Calculations on scandium aluminate (ScAlO3) [R-3, rhombohedral] with MACE-MPA-0 (machine-learned potential) (remark: without LO-TO splitting) yield a maximum zone-center phonon frequency (no LO-TO splitting) of 676 cm^-1.
Calculations on In5PAs4 [R3m, rhombohedral] with GGA-PBE (remark: without LO-TO splitting) yield a maximum zone-center phonon frequency (no LO-TO splitting) of 296 cm^-1.
With CHGNet 0.3.0 (machine-learned potential), we obtain for WIrO4 [Cmmm, orthorhombic] (remark: doubtful: it relaxed to a cell whose proportions differ from the given one's by over 8%; without LO-TO splitting) a maximum zone-center phonon frequency (no LO-TO splitting) of 567 cm^-1.
With PET-OMat-S (machine-learned potential), we obtain for CoAl7 [P2/m] (remark: without LO-TO splitting) a maximum zone-center phonon frequency (no LO-TO splitting) of 399 cm^-1.
With PET-MAD-S 1.6 (machine-learned potential), we obtain for CaPbF4 [P2_1/m, monoclinic] (remark: without LO-TO splitting) a maximum zone-center phonon frequency (no LO-TO splitting) of 373 cm^-1.
With GGA-PBEsol, we obtain for LaYSi [I4/mmm, tetragonal] (remark: without LO-TO splitting) a maximum zone-center phonon frequency (no LO-TO splitting) of 257 cm^-1.
With MACE-MPA-0 (machine-learned potential), we obtain for VWSi4 [C2/m, monoclinic] (remark: without LO-TO splitting) a maximum zone-center phonon frequency (no LO-TO splitting) of 380 cm^-1.
Calculations on Al5PAs3Sb [Cm, monoclinic] with PET-OMAD-S (machine-learned potential) (remark: without LO-TO splitting) yield a maximum zone-center phonon frequency (no LO-TO splitting) of 414 cm^-1.
Calculations on Ge5SSeTe3 [Cm, monoclinic] with SevenNet-l3i5 (machine-learned potential) (remark: without LO-TO splitting) yield a maximum zone-center phonon frequency (no LO-TO splitting) of 232 cm^-1.
With GGA-PBEsol, we obtain for Li3GaAl2O6 [C2/m, monoclinic] (remark: without LO-TO splitting) a maximum zone-center phonon frequency (no LO-TO splitting) of 705 cm^-1.
With MACE-MPA-0 (machine-learned potential), we obtain for YTaO4 [P21] (remark: without LO-TO splitting) a maximum zone-center phonon frequency (no LO-TO splitting) of 761 cm^-1. In the lab, YTaO4 (M fergusonite (monoclinic)) shows a highest zone-centre phonon of 825 cm⁻¹ (Raman-active modes only, Raman spectroscopy).
With GGA-PBEsol, we obtain for In3PAs2 [Imm2, orthorhombic] (remark: without LO-TO splitting) a maximum zone-center phonon frequency (no LO-TO splitting) of 305 cm^-1.
With PET-MAD-S 1.6 (machine-learned potential), we obtain for IrAgTe4 [P2_1/c, monoclinic] (remark: without LO-TO splitting) a maximum zone-center phonon frequency (no LO-TO splitting) of 161 cm^-1.
With GGA-PBEsol, we obtain for HfTi2N3 [P-3m1] (remark: without LO-TO splitting) a maximum zone-center phonon frequency (no LO-TO splitting) of 577 cm^-1.
With GGA-PBE, we obtain for Fe3Ni2 [Fmmm, orthorhombic] (remark: without LO-TO splitting) a maximum zone-center phonon frequency (no LO-TO splitting) of 299 cm^-1.
With MACE-MPA-0 (machine-learned potential), we obtain for WMo2Si6 [C222, orthorhombic] (remark: without LO-TO splitting) a maximum zone-center phonon frequency (no LO-TO splitting) of 427 cm^-1.